Simulation summary

HSEsol gives Pb2Sn4S3Se3 (110) (P2/m, No. 10) (3.6 Å thin film) an E_vac − E_VBM of 4.97 eV.

GGA-PBEsol gives Ta6Ni7 (R-3m) a calculated electronic band gap of 0.00 eV.

LDA predicts that Al substituting for Sn in Sn2GeTe4 (P-1) (1 in 10) has a near-Fermi-level density of states (DOS, window half-width ≈ 0.4 eV) of 0.391 states/eV per atom.

r2SCAN+rVV10+SOC predicts that β-silver gallate has a calculated E_g^dir of 0.634 eV. Measurements on it find a band gap of 2.1 eV (β).

optB88-vdW gives a neutral W-on-V antisite (site 2 of 6) in V14WMo (Cmmm) (32-atom cell, from the pure elements) (remark: doubtful: it includes the strain energy of another functional's geometry) an energy of formation of -0.08 eV.

BEEF-vdW gives a thin (10-10)-oriented layer of RuZn2Si (around 10 Å in thickness, indices relative to the ordered structure's axes, outermost Ru exchanged for Co) (remark: doubtful) a near-Fermi-level density of states (DOS, window half-width ≈ 0.2 eV) of 0.420 states/eV per atom.

r²SCAN predicts that a neutral Zr vacancy (V_Zr) (site 1 of 5) in HfZr12Al3 (P4/mmm, No. 123) (simulation box of 32 atoms) has a mean outward displacement of first-shell atoms from the defect site of -0.029 Å and a largest atomic shift in the host crystal of 0.086 Å.

r²SCAN gives CoCu2 (I4/mmm, No. 139) a near-Fermi-level density of states (DOS, window half-width ≈ 0.2 eV) of 0.662 states/eV per atom, a Fermi-surface average of v_F of 3.963 10⁵ m/s, a spin polarization near the Fermi level of -59.27 % and a maximum atom-resolved spin moment of 1.863 Bohr magnetons.